zinc-blende SiC, vanadium-for-silicon substitution, charge +1, no free-carrier scattering, 1e20 defects/cm³ | HSE06 (partly with r2SCAN force constants) + T-matrix and Boltzmann transport (remark: the same calculation in r2SCAN missed its lab check on dopants that give free carriers; the defect's scattering is probably a little low; from a small supercell, whose images affect the defect strongly) | mean phonon-defect scattering rate from the force-constant change alone (2 THz) 0.11 ns⁻¹ | mean phonon-defect scattering rate from the force-constant change alone (3 THz) 0.56 ns⁻¹ | mean phonon-defect scattering rate from the force-constant change alone (4 THz) 1.7 ns⁻¹ | mean phonon-defect scattering rate from the force-constant change alone (6 THz) 7.8 ns⁻¹ | mean phonon-defect scattering rate from the force-constant change alone (8 THz) 28 ns⁻¹ | mean phonon-defect scattering rate from the force-constant change alone (12 THz) 31 ns⁻¹